Compound	Symmetry	Method	Calculated smallest direct gap [eV]
KTaP2	#122	vdW-DF2	0.903
Hf2NbIrO8	Cmm2	HSEsol	2.068